Crystal & Space group & System & Theory & Remark & Computed band gap [eV] & measured \\
\hline
GeS & - & sheet, -1.2% uniaxial strain in its plane, at right angles to a shortest lattice vector & DFT-LDA & - & 1.27 & - \\
Sr2RuSnO6 & I4/m & +1% (100) biaxial strain, out-of-plane dimension fixed & BLYP & not the ground state & 0.00 & - \\
cubic LaAlO3 & Pm-3m & - & HSE06 hybrid DFT & - & 4.82 & LaAlO3 (amorphous): band gap 5.6 eV \\
shandite Ni$_{3}$Pb$_{2}$S$_{2}$ & - & +2% (0001) biaxial strain, out-of-plane dimension fixed & r2SCAN meta-GGA & - & 0.00 & - \\